At the DFT (r2SCAN) level, CaAgAl (space group Pnma) shows a states at the Fermi level of 0.32 per eV per atom.

According to DFT (r2SCAN), Ti6ZnSn (space group Pm-3) has a states at the Fermi level of 1.06 per eV per atom.

According to DFT (r2SCAN), BaPdAl4 (space group Cmcm) has a states at the Fermi level of 0.32 per eV per atom.

At the DFT (r2SCAN) level, La2Cu3Sn (space group Fmmm) shows a states at the Fermi level of 0.69 per eV per atom.